Computed values

We ran one-shot HSE06 on r2SCAN+rVV10 orbitals and geometries on an unsupported (10-10)-oriented slab of 4 cation layers from the P-3m1 hexagonal polymorph of La2O3 (indexing cell 3.9 × 3.9 × 6.1 Å, surface cell 2×1, H2O coverage per face: 5 per 48 Å²) (remark: not checked against measurements; the bare film is only metastable; sensitive to the arrangement of H) and found that its ionisation potential shift relative to the clean slab (measured from the bulk valence band maximum, averaged over the two faces) is -0.04 eV.

We ran r2SCAN+rVV10 on a vacuum-separated HfO2 (101) slab containing 6 cation planes and constructed from the non-centrosymmetric orthorhombic structure (space group Pca2_1) (polar axis along c, 3 H2O adsorbed on each surface and 1 H⁺ transferred from the positive to the negative surface per 36 Å² cell) (remark: not checked against measurements; the bare film is only metastable; sensitive to the arrangement of H) and found that its ionisation potential shift relative to the clean slab (measured from the bulk valence band maximum, averaged over the two faces) is -1.25 eV.

We ran r2SCAN+rVV10 on an antipolar o-Hf0.5Zr0.5O2 (010) film (Pbca, freestanding, 6 cation layers thick) (Miller indices referred to a 10.0 × 5.2 × 5.1 Å cell, alternating Hf and Zr planes, 2 O replaced by NH per 51 Å² cell on each surface) (remark: not checked against measurements; the bare film is only metastable; sensitive to the arrangement of H) and found that its ionisation potential shift relative to the clean slab (measured from the bulk valence band maximum, averaged over the two faces) is -0.85 eV.

When a free-standing (010) film of 6 cation layers cut from polar orthorhombic (Pca21) ZrO2 (polar axis c, with 2 HF taken up on each face per 27 Å² cell) is calculated with HSE06 on r2SCAN+rVV10 geometries (remark: not checked against measurements; the bare film is only metastable; sensitive to the arrangement of H), the ionisation potential shift relative to the clean slab (measured from the bulk valence band maximum, averaged over the two faces) is 0.36 eV.